r2SCAN meta-GGA run on monoclinic BaPbBiSbO6 [P2_1] finished: shear modulus = 49 GPa, Young's modulus = 125 GPa
r2SCAN, against HSE06's band edges run on rhombohedral Pb2ScNbO6 [R3], thallium-for-lead substitution (TlPb) finished: defect's donor level, below the conduction-band bottom = 2.78 eV, dopant acceptor level above the valence-band top = 1.14 eV, defect's deepest level, from the nearer band edge = 1.14 eV